wurtzite GaN, Au interstitial, charge +2, spin 1/2, about Cs symmetry, nucleus: Ga with 4 N at 1.89 to 1.93 Å, 1.89 Å from the atom with the most spin, mean of 2 alike
functional: r2SCAN on HSE06 geometries
C_Q(⁶⁹Ga): 20.6 MHz
integrated spin magnetization in the atom's Voronoi volume: -0.005 electrons